Calculated properties

compound & space group & method & modulus of rigidity [GPa] & tensile modulus [GPa] \\
\hline
CrIn$_{3}$F$_{6}$ & Pmn2$_{1}$ & r2SCAN+U & 9 & 23 \\